DFT results

compound & symmetry & functional & remark & E_form [eV per atom] \\
\hline
Mn1 Nb2 S6 & No. 12 & r2SCAN+rVV10 & not the ground state & -1.11 \\
In1 Ru1 Sc2 & No. 123 & r²SCAN & - & -0.67 \\